Computed values

At the PBEsol+D3(BJ) level, BeCd4STe4 in Imm2, No. 44 (remark: doubtful: it includes the strain energy of another functional's geometry) shows an energy of mixing from Be5STe4 and Cd5STe4 in the Imm2 structure of 45.21 meV/atom.